Computed values

Compound	Symmetry	Theory	Result	expt.
PdSi	P213, #198	DFT-r2SCAN	density 7.88 g/cm³; energy above competing phases 214 meV/atom; cohesive energy 4.68 eV/atom; states at Fermi level 0.22 per eV per atom	PdSi (Pnma): density 7.69 g/cm³
Ba2SiTe4	P21/m	DFT-r2SCAN	density 5.05 g/cm³; energy above competing phases -4 meV/atom; cohesive energy 3.83 eV/atom	density 5.22 g/cm³ (monoclinic)
Gd2Zr2O7	Fd-3m, #227	DFT-r2SCAN	density 6.85 g/cm³; energy above competing phases 19 meV/atom; cohesive energy 7.32 eV/atom	-
CoSn3Ge8Te12	P1, #1	DFT-r2SCAN	density 6.01 g/cm³; energy above competing phases 91 meV/atom; cohesive energy 3.07 eV/atom; states at Fermi level 0.19 per eV per atom	-